Calculated properties

Formula; Space group; Theory; Formation energy per atom [eV/atom]
rhombohedral Ag2NbAsO6; R32; DFT (r2SCAN); -1.13